Calculated properties

According to HSE06, BaScSiF [P4/nmm] (ε_biax = -0.75% in the (100) plane) has a calculated direct gap Eg,dir of 1.420 eV, an E_strain of 0.800 meV atom⁻¹ and an average in-plane stress (tensile positive) of -0.683 GPa.
At the GW (G0W0@r2SCAN) level, Cd3SnS3Te [R3m] (on the lattice of Cd3ZnS3Te) shows a calculated direct gap Eg,dir of 1.816 eV.
According to HSE06, PbCdSe₂ [R-3m] (under uniaxial strain of -1% in the [0001] direction) has a calculated direct gap Eg,dir of 1.279 eV.
According to mBEEF, ZnTiF6 [C2/m] has a calculated direct gap Eg,dir of 4.959 eV.